formula & case & theory & remark & share of the named motion in the band [%] \\
\hline
a-SiO$_2$ terminated by OH at an areal density of 4.1 nm⁻² & band of the bend of OH bonded to Si (mixed with the Si-O stretch of OH bonded to Si; the lower in wavenumber of 2 such; 2 modes per cell) at the reacting site before the step O-H* + O-HfCl3* → (O)2HfCl2* + HCl (earlier: HfCl4 binds at O-H and loses Cl as HCl), supercell cross-section 1.5 nm² & r²SCAN+rVV10 & one small patch, and a learned potential made the glass & 63 \\
clean (100) face of silicon with p(2×2)-ordered buckled dimers & band of the umbrella of CH3 bonded to N (mixed with the antisymmetric deformation of CH3 bonded to Si; 2 modes per cell) at the reacting site after the step SiMe3(NMe2) → SiMe3* + NMe2*, supercell cross-section 1.2 nm² & r²SCAN+rVV10 & the product may have lower forms & 71 \\